Simulation summary

- a-InGaZnO₄ with OH coverage of 6.9 nm⁻², In atom (in C10H14InO4; bonded to 4 O, and to 2 O of the surface) of the adsorbed product of the step O-H* + In(acac)3 → O-In(acac)2* + Hacac, surface concentration Γ = 0.86 nm⁻²: PBEsol ΔSCF on r²SCAN+rVV10 geometries (remark: its lab check passed, but had no case like this; one small patch, and a learned potential made the glass; the surface is metastable, as it has a lower form; its calibration, in a metal, may not carry over; the product may have lower forms) In 3d5/2 XPS peak position on a binding-energy scale zeroed at the adsorbate-free surface's vacuum level and calibrated with one measured line 449.36 eV